Calculated properties

Q: What does r²SCAN give for Mo1 N2 Ta1 (Pnma)?
A: The mass per unit volume is 12.12 g/cm³, the cohesive energy per atom is 6.70 eV/atom and the total DOS at the Fermi energy is 0.185 per eV per atom.